Simulation summary

With MS2, we obtain for TiTcNiAl (F-43m) a computed bandgap of 0.00 eV.